Task: estimate the DFT-HSE06 result for Al₄BSb₅ (I4̄m2).
Answer: computed band gap 0.80 eV

Q: What does SCAN give for AuK₂Cs₃P₂ (R3̄m)?
A: The computed band gap is 1.52 eV.

Q: What does DFT-HSE06 give for Sn₂CdS₃ (I4/mmm) (ordered I4/mmm structure)?
A: The computed band gap is 0.00 eV.

Q: What does DD-RSH-CAM give for B₂CO (I4̄2d)?
A: The computed band gap is 4.99 eV.